Computed values

Formula & Symmetry & Method & Remark & Result \\
\hline
AlGa$_3$NP$_3$ & Pmm2, No. 25 & HSE06 & - & theoretical minimum direct band gap 1.504 eV; harmonic mean of the directional hole effective masses 0.300 m₀; modulus of rigidity (Hill average) 60.91 GPa; Young's modulus E in the Hill approximation 152.9 GPa; polycrystalline Poisson's ratio ν (Hill average) 0.255; empirical-model Hv 9.198 GPa \\
HfSn3S5Se3 & R3m & PBEsol & - & enthalpy of formation -0.62 eV per atom \\
CsRbLi2BrCl3 & Cm & HSE06 & without LO-TO splitting & ω$_{max}$(Γ) 351 1/cm \\
F$_3$HLi$_4$ & Pm-3m, No. 221 & HSE06 & - & theoretical VBM–CBM gap 8.62 eV \\
FeIrSe$_6$Sr & P312, No. 149 & OFR2 & - & volume 22.9 Å3/atom \\
Be2CdZn2Te5 & R3m & r2SCAN & - & harmonic mean of the directional hole effective masses 0.375 m₀ \\
AsBi$_3$NbTa$_3$ & Cm, No. 8 & PBEsol & - & mean density of states in a window of roughly ±0.2 eV centred on E$_F$ 0.327 states/eV per atom \\
Hf2CAl & R3m & HSE06 & - & mean density of states in a window of roughly ±0.2 eV centred on E$_F$ 0.206 states/eV per atom; mean Fermi velocity ⟨v$_F$⟩ 6.982 10⁵ m/s \\
PbSc$_3$ & P6$_3$/mmc, No. 194 & HSE06 & - & enthalpy of formation -0.32 eV per atom \\
AgKMgTe$_2$ & I-4m2, No. 119 & r2SCAN & without LO-TO splitting & ω$_{max}$(Γ) 254 1/cm \\
RhTi$_2$ & I4/mmm, No. 139 & HISS & - & lowest zone-center optical phonon frequency (negative if imaginary) 182.6 1/cm \\
AgPt$_7$ & Fm-3m, No. 225 & r2SCAN & - & density ρ 19.82 g/cm^3; mean nearest-neighbour distance 2.794 Å; unit-cell edge length a 7.904 Å; mean distance d$_{avg}$ of the 12 nearest atoms from the Ag site 2.794 Å \\
AuIn$_4$Pd & P4/mmm, No. 123 & HSEsol & - & C33 129.2 GPa; C44 40.20 GPa; polycrystalline Poisson's ratio ν (Hill average) 0.326; aggregate compressional wave velocity V$_P$ 3.788 km/s; isotropic aggregate V$_S$ 1.923 km/s; Debye temperature Θ$_D$ from the average sound velocity 229.3 K \\
IrLiTe$_2$ & P-3m1, No. 164 & r2SCANh & - & volume 21.9 Å3/atom \\
Al$_5$GaP$_6$ & P-4m2, No. 115 & B1WC & - & theoretical minimum direct band gap 2.326 eV \\
As$_5$BGa$_2$In$_2$ & I-4m2, No. 119 & HISS & - & volume 22.5 Å3/atom \\